First-principles data

Compound; Case; Theory; Remark; Energy of the 0/-1 transition level relative to the valence-band edge of In0.5Ga0.5As [eV]
As dangling bond (backed by one As, one Ga and one In) with added OH near the interface of Al2O3 on As-terminated In0.5Ga0.5As(001); d = 0.9 Å into In0.5Ga0.5As, interface 1: upper As-term. In0.5Ga0.5As(001)/Al2O3; HISS; "one site in one model; one charge is only metastable; a lower structure may be missing; the passivant also bonds to other atoms; the passivant doesn't stay bonded at the defect; the defect moves or rebonds away from this site; a nearby site is lower; a lower state of another sort isn't counted; the same calculation in HSE06 missed its lab check"; -0.19